First-principles data

compound & symmetry & theory & hole mass (harmonic mean over directions) [m_e] & shear modulus (Hill average) [GPa] & Young's modulus (Hill average) [GPa] & highest zone-centre vibration of the computed cell [cm⁻¹] & energy of mixing from Ba4AsSe2I and Sr4AsSe2I in the P2/m structure [meV/atom] & Poisson's ratio (Hill average) \\
\hline
Sr$_{3}$BaAsSe$_{2}$I & #6 & DFT-PBEsol & 0.398 & 22.34 & 55.93 & 158.5 & 6.750 & 0.252 \\